DFT results

rhombohedral CoSnF6 (R-3, #148) | r2SCAN+U | maximum local magnetic moment 2.66 Bohr magnetons | μ_0M 0.00 T | energy of the lowest non-ferromagnetic order relative to the ferromagnetic state -1 meV per magnetic atom
tetragonal AgHg2GaS4 (I-42m, #121) | DFT (r2SCAN) | E_f -0.42 eV atom⁻¹
Fe5Ge2 (R-3m), (11-20) surface | r2SCAN+rVV10 | surface formation energy 2.09 J/m²
trigonal LiAg2Cl3 (P-3m1, #164) | hybrid DFT (HSE06) | calculated minimum vertical gap between the valence and conduction bands 3.46 eV | bandgap calculated with spin–orbit coupling (SOC) 3.26 eV